Simulation summary

the reaction of the F⁻ anion with Ge(OH)3–OGe(OH)3 (model compound for GeO2) that cleaves the Ge–O linkage in water (3 further explicit waters, etchant at 1 mol/L, associative path) was studied in ωB97M-V/SMD//B3LYP-D4 (remark: this method missed its lab check), where its electronic energy of the reactant complex relative to the separated reactants equals -86.7 kJ/mol, its electronic energy of the first transition state relative to the separated reactants (Ge-F forms) equals -78.5 kJ/mol, its electronic energy of the intermediate relative to the separated reactants (adduct) equals -95.0 kJ/mol, its electronic energy of the second transition state relative to the separated reactants (Ge-O breaks) equals -43.0 kJ/mol and its electronic energy of the product complex relative to the separated reactants equals -90.5 kJ/mol. An O atom (bonded to 3 Ga; 3.31 Å from the defect) (the higher in coupling of 2 such) at an O vacancy holding one H (charge -1; as H on metal; the missing O was bonded to 3 Ga; nearest metals Ga at 1.7 Å, Ga at 1.9 Å, Ga at 2.3 Å, Ga at 3.4 Å and Ga at 3.6 Å) in Ga2O3 in the amorphous phase was studied in LAK on r2SCAN geometries (remark: such values missed their lab check; a learned potential made the glass; metals trap two of the electrons, and in HSE06 such forms are almost never as stable as charge +1), where its quadrupole coupling C_Q of ¹⁷O equals 6.05 MHz. Within r2SCAN with semicore states, an In atom (bonded to 5 O at 2.06 to 2.22 Å) in amorphous InGaZnO4 (defect-free, quenched sample 5) (remark: such values missed their lab check, which had only other elements; a learned potential made the glass; the sign means little, as η is near 1) is found to have a quadrupole coupling C_Q of ¹¹⁵In of 239 MHz. Within BEEF-vdW on rescaled rev-vdW-DF2 geometries, Ni substituting for one Rh atom in the first layer of the Rh(100) surface (remark: the same calculation in rev-vdW-DF2 missed its lab check on pure metals; run without spin, though it may be magnetic) is found to have a substitution energy (Ni taken from ferromagnetic solid Ni, Rh returned to solid Rh) of 0.01 eV and a segregation energy (from the like site 3.7 Å deep, negative if this site is favored) of -0.22 eV. Within DFT (r2SCAN), an O atom (bonded to 2 In, 1 Ga and 1 Zn; 3.25 Å from the defect) at an O vacancy holding one H (charge -1; as H on metal; the missing O was bonded to 1 In, 1 Ga and 2 Zn; nearest metals Zn at 1.6 Å, In at 2.0 Å, In at 2.2 Å, Zn at 2.3 Å and Ga at 3.0 Å) in amorphous In-Ga-Zn-O (In:Ga:Zn = 4:2:3) (remark: such values missed their lab check; a learned potential made the glass; it may ionize in a larger cell; metals trap two of the electrons, and in HSE06 such forms are almost never as stable as charge +1) is found to have a quadrupole coupling C_Q of ¹⁷O of -2.81 MHz and a field-gradient asymmetry η of 0.66. Interstitial Li in B-Nb2O5 (C2/c) was studied in r2SCAN with HSE06 band edges (remark: a lower state may be missing; a further charge may be stable), where its highest stable charge equals 1 e and its lowest stable charge equals 0.00 e. Within ωB97M-V//ωB97X-D3(BJ), gaseous TaCl3I (name: trichloroiodotantalum) (remark: not checked against measurements) is found to have a vertical ionization energy of 7.48 eV, an adiabatic ionization energy of 7.15 eV and an adiabatic electron affinity of 2.14 eV. An In atom (neighbours O at 2.06, 2.11, 2.14 and 2.17 Å; H at 1.88 Å; nearest metal In at 3.17 Å; 1.88 Å from the defect) at an O vacancy holding two H (charge +2; as one H on metal and a hydroxyl; the missing O was bonded to 4 In; nearest metals In at 2.1 Å, In at 2.5 Å, In at 2.8 Å, In at 2.9 Å and In at 3.5 Å) in In2O3 in the amorphous phase was studied in LAK on r2SCAN geometries (remark: such values missed their lab check, which had only other elements; a learned potential made the glass), where its quadrupole coupling C_Q of ¹¹⁵In equals 265 MHz and its field-gradient asymmetry η equals 0.76. Within DFT-LDA, an α-In2Se3-type monolayer of In2Se3 in its polar form (the polar form is taken with its fourfold metal below and sixfold above, in an applied vertical field D/ε0, positive upward, atoms held fixed, steps are vacuum above minus below, without the applied field's own drop) (remark: not checked against measurements) is found to have an electrostatic potential step at -2 V/nm of -2959.0 mV, an electrostatic potential step at -1 V/nm of -2111.5 mV, an electrostatic potential step at -0.4 V/nm of -1602.6 mV, an electrostatic potential step at 0 V/nm of -1263.5 mV, an electrostatic potential step at 0.4 V/nm of -924.2 mV and an electrostatic potential step at 1 V/nm of -415.0 mV. Within r2SCAN+rVV10, 1-hexene adsorbed on bare Cu(111) (0.88 nm² cell) is found to have a change in the cell's dipole moment on adsorption (positive if its positive end points outward) of 0.51 e Å, a change in work function on adsorption of -1.05 eV, a zero-point correction to the adsorption energy of -0.02 eV and a harmonic entropy of adsorption (250 °C, 1 bar) of -178 J/(mol K). Within ωB97M-V//r2SCAN+rVV10, the reaction Si3H8(g) + H* → SiH3* + Si2H6(g) (exchange with a surface group; the molecule's Si atom gives one of its own H atoms to the leaving group, and takes the surface's) at a surface Si atom on strained Si(001)-2x1:H (−3.0% in-plane, negative for compression) (2.22 nm² cell) (remark: not checked against measurements) is found to have an adsorption energy before reaction (negative if bound) of -0.56 eV, a reaction energy (from the separated reactants to the separated products) of -0.27 eV, a reaction energy (from the separated reactants to the adsorbed products, before desorption) of -0.66 eV and a desorption energy of the gaseous product of 0.39 eV. Within DFT (r2SCAN), Cl occupying the oxygen site in amorphous 1:3:6 In-Ga-Zn oxide (Fermi level at the conduction band minimum, against ½Cl2 and ½O2) (remark: a learned potential made the glass; not checked against measurements) is found to have a standard deviation over sites of the formation energy (charge +1) of 0.69 eV. AlClI2 adsorbed on the Al-terminated Al3Ti(110) surface was studied in RPBE//rev-vdW-DF2 (remark: the same calculation in rev-vdW-DF2 missed its lab check on binding energies; some starts fell apart, so it may be short-lived), where its harmonic free energy of adsorption at 10 Pa (200 °C) equals 0.05 eV, its harmonic free energy of adsorption at 10 Pa (300 °C) equals 0.32 eV and its harmonic free energy of adsorption at 10 Pa (400 °C) equals 0.59 eV. Within PBE0-D3(BJ), the gas-phase reaction ZnMe(hmds) → ZnMe + hmds (hmds: bis(trimethylsilyl)amido) (remark: not checked against measurements) is found to have a bond dissociation enthalpy at 298 K of 378.9 kJ/mol and a reaction entropy at 298 K and 1 bar of 179 J/(mol K). Ru(acac)2(ad) + H(ad) → Ru(acac)(ad) + acacH(ad) on the (10-15) face of ruthenium (Hacac: acetylacetone (enol), acac: acetylacetonate) was studied in optB88-vdW//rev-vdW-DF2 (remark: the same calculation in rev-vdW-DF2 missed its lab check; close to its periodic image, so may depend on the cell's size), where its activation barrier from the separately adsorbed reactants equals 1.42 eV. gaseous AsHBr2 (name: dibromoarsine) was studied in binary-encounter-Bethe (BEB) theory on Hartree-Fock orbitals with an ωB97M-V threshold (remark: not checked against measurements), where its electron-impact ionization rate coefficient (Maxwellian electrons, kT = 2 eV) equals 3.7e-16 m³/s, its electron-impact ionization rate coefficient (Maxwellian electrons, kT = 3 eV) equals 3.1e-15 m³/s, its electron-impact ionization rate coefficient (Maxwellian electrons, kT = 5 eV) equals 2e-14 m³/s and its electron-impact ionization rate coefficient (Maxwellian electrons, kT = 10 eV) equals 9.6e-14 m³/s. The reaction SiMe3(NMe2) → C5H14NSi* + H* (by C-H scission, on the surface's metal atoms; SiMe3(NMe2) = (dimethylamino)trimethylsilane) on Mo(110), with half a layer of O in threefold hollows (2×1) (1.12 nm² cell, gas at 10 Pa) was studied in transition-state theory on r2SCAN+rVV10 (remark: this method missed its lab check on sticking probabilities; assumes that the H is carried off), where its log10 of the net rate per site in s⁻¹, ignoring competing reactions (150 °C) equals 4.3, its log10 of the net rate per site in s⁻¹, ignoring competing reactions (250 °C) equals 4.0, its log10 of the net rate per site in s⁻¹, ignoring competing reactions (350 °C) equals 3.4 and its log10 of the net rate per site in s⁻¹, ignoring competing reactions (450 °C) equals 3.0. Within PBEsol (partly with r2SCAN force constants) + T-matrix and Boltzmann transport, carbon at an interstitial site (C_i) in c-BP (charge +1, 1 unpaired electron, no free-carrier scattering, 1e20 defects/cm³) (remark: the same calculation in r2SCAN missed its lab check on dopants that give free carriers; leaves out scattering by the defect's spin or reorientation; from a small supercell, whose images affect the defect strongly) is found to have a lattice thermal conductivity at 300 K (free paths limited by boundaries to 20 nm) of 26.0 W/(m K), a lattice thermal conductivity at 300 K (free paths limited by boundaries to 100 nm) of 56.1 W/(m K) and a lattice thermal conductivity at 300 K (free paths limited by boundaries to 1000 nm) of 95.9 W/(m K). Within DFT (r2SCAN), carbon at an interstitial site (C_i) in alpha-Al2O3 (net spin 0 μB at charge +4 and 1 μB at charge +3, in a metastable form at charge +4) (remark: the same atoms are lower as another defect; an unsure charge correction) is found to have a mass-weighted displacement ΔQ between the charge states (+4/+3) of 1.78 amu^½ Å and a largest displacement of an atom between the charge states (+4/+3) of 0.28 Å. Within r2SCAN+rVV10, a C atom (in C5HF6O2; bonded to H and 2 C) of reacted hexafluoroacetylacetone (enol) (split into C5HF6O2 (on Hf) and H (on O)) on hydroxylated m-HfO2(-111) with terminal and bridging OH coverages of 2.3 and 2.3 nm⁻² (coverage 0.76 per nm²) (remark: other products may be lower) is found to have a bond length C-H of 1.08 Å, a shortest bond length C-C of 1.39 Å, a longest bond length C-C of 1.40 Å and a height above the adsorbate-free surface's top heavy atom of 2.3 Å. Within DFT (r2SCAN), a silicon interstitial (Si_i) in hexagonal Pd2Si (P-62m) (remark: not checked against measurements; a lower path may exist; the crystal distorts easily, so it may depend on the cell) is found to have a migration volume (in the basal plane) of 6.3 Å³ and a magnitude of the saddle's imaginary frequency (in the basal plane) of 0.3 THz. Within hybrid DFT (HSE06), bromine on the carbon site (Br_C) in 4H-SiC (on the 2b site with 4 Si neighbours at a mean 1.88 Å) is found to have an emission width at 300 K (hole capture at charge +2) of 0.45 eV. Within hybrid DFT (HSE06), In vacancy with added H near the amorphous HfO2/amorphous In2O3 interface (3.0 Å into the amorphous In2O3 from interface 1) (remark: one site in one model; this method missed its lab check) is found to have an isotropic O-17 hyperfine coupling of the atom with the most spin (charge state 0) of -23.3 MHz. an isolated neutral Ca–Sb atom pair (lowest electronic state found, spin-unrestricted) was studied in scalar-relativistic r2SCAN, where its net number of unpaired spins (2.2 Å apart) equals 1, its net number of unpaired spins (2.4 Å apart) equals 1 and its net number of unpaired spins (2.6 Å apart) equals 1.